First-principles data

We ran LC-ωPBE-D3(BJ)/SMD//B3LYP-D4 on the SiF3-OSi(NH2)3 + F⁻ reaction in water (Si–O cleavage, silicon oxynitride cluster model) (microsolvated by 3 extra waters, 1 mol/L etchant, associative route) (remark: this method missed its lab check) and found that its Gibbs free energy barrier at 25 °C (largest rise from the reactants or any preceding minimum) is 51.6 kJ mol⁻¹ and its log10 of the Eyring rate constant per bond (s⁻¹) at 25 °C and 1 M etchant is 3.8. We ran PBE0-D3(BJ)/SMD//B3LYP-D4 on the reaction of the Ta2O5 model cluster TaO(OH)2-OTaO(OH)2 with HF2⁻ and NH4⁺ in water that breaks the Ta–O bond (pathway with the new ligand coordinating to the metal first, 3 additional explicit waters, preformed etchant complex at 1 mol/L) (remark: this method missed its lab check; rough, as its top isn't a saddle; the metal has fewer neighbors than in many solids, so may react far more easily than its film; the metal may hold too few waters; ωB97M-V's barriers on metals are below measured ones; forms with a further bridge, which can be much lower, were left out) and found that its Gibbs free energy barrier at 25 °C (largest rise from the reactants or any preceding minimum) is 60.6 kJ mol⁻¹ and its per-bond log10 TST rate (rate in s⁻¹) for 1 M preassociated etchant at T = 25 °C is 2.2. We ran ωB97M-V/C-PCM//B3LYP-D4 on the reaction Ge(GeH3)2(OH)-GeH3 + HF2⁻ (Ge-Ge cleavage, aqueous, Ge cluster model) (1 M etchant, +3 explicit H2O, direct reaction, no adduct formed) (remark: this method missed its lab check; ωB97M-V's barriers for Ge and SiGe are far above those from measured etch rates) and found that its Gibbs free energy barrier at 25 °C (largest rise from the reactants or any preceding minimum) is 134.0 kJ mol⁻¹ and its log10 of the Eyring rate constant per bond (s⁻¹) at 25 °C and 1 M etchant is -10.7. We ran PBE0-D3(BJ)/SMD//B3LYP-D4 on the aqueous oxidation of the Si-Si bond of Si(SiH3)(OH)F-SiH3 (a cluster model of silicon) by H2O2 (3 further explicit waters, etchant at 1 mol/L, multistep oxidation) (remark: this method missed its lab check) and found that its Gibbs free energy barrier at 25 °C (largest rise from the reactants or any preceding minimum) is 75.3 kJ mol⁻¹ and its log10 of the Eyring rate constant per bond (s⁻¹) at 25 °C and 1 M etchant is -0.4. When Si–N bond scission by H3PO4 in water for the SiH2(NH2)–NHSiH3 cluster model of H-rich SiN_x or polysilazane (microsolvated by 3 extra waters, 1 mol/L etchant, associative route) is calculated with r2SCAN-D4/SMD//B3LYP-D4 (remark: this method missed its lab check; probably overstates the barrier, as another protonated group would leave first; ωB97M-V's Si-N barriers are far below those from measured etch rates), the Gibbs free energy barrier at 25 °C (largest rise from the reactants or any preceding minimum) is 28.8 kJ mol⁻¹ and the log10 of the Eyring rate constant per bond (s⁻¹) at 25 °C and 1 M etchant is 7.7. When the acetic acid attack in water that cleaves the Si–O bond of a Si(OSiH3)3-OH cluster used to model SiO2 (microsolvated by 3 extra waters, 1 mol/L etchant, associative route) is calculated with LC-ωPBE-D3(BJ)/SMD//B3LYP-D4 (remark: this method missed its lab check), the Gibbs free energy barrier at 25 °C (largest rise from the reactants or any preceding minimum) is 67.8 kJ mol⁻¹ and the log10 of the Eyring rate constant per bond (s⁻¹) at 25 °C and 1 M etchant is 0.9. We ran DLPNO-CCSD(T)/CBS//B3LYP-D4 plus ωB97M-V/SMD solvation on the oxidation by aqueous H2O2 of the Si–Si bond in silicon modeled as a SiH2(OH)–SiH2OH cluster (3 more waters included explicitly, 1 mol dm⁻³ etchant, oxidation proceeds stepwise) (remark: this method missed its lab check) and found that its Gibbs free energy barrier at 25 °C (largest rise from the reactants or any preceding minimum) is 96.9 kJ mol⁻¹ and its log10 of the Eyring rate constant per bond (s⁻¹) at 25 °C and 1 M etchant is -4.2. We ran LC-ωPBE-D3(BJ)/SMD//B3LYP-D4 on Ge-Si bond oxidation by H2O2 + F⁻ (aqueous, SiGe cluster model GeH2(SiH3)-SiH3) (3 further explicit waters, etchant at 1 mol/L, its parts already together, an alternative to the lowest path found, multistep oxidation) (remark: this method missed its lab check; ωB97M-V's barriers for Ge and SiGe are far above those from measured etch rates) and found that its Gibbs free energy barrier at 25 °C (largest rise from the reactants or any preceding minimum) is 127.5 kJ mol⁻¹.